monoclinic HfO2 in P21/c, vacancy of Hf next to a vacancy of O, charge -3, spin 1/2, on the O site with 3 Hf at a mean 2.08 Å, about C1 symmetry, nucleus: Hf with 6 O at 2.03 to 2.23 Å, with the most spin by hybrid DFT (HSE06) (remark: hardly checked against measurements for such a metal; the orbital term is left out, and may be large; the isotropic part lacks core polarization) → principal ¹⁷⁷Hf hyperfine value (smallest in size) 237 MHz, principal ¹⁷⁷Hf hyperfine value (middle in size) 248 MHz, principal ¹⁷⁷Hf hyperfine value (largest in size) 287 MHz